When lithium indium oxide (P6$_{3}$/mmc) (under 4 GPa) is calculated with PBE, the enthalpy relative to the P-6m2 structure is 57.75 meV/atom.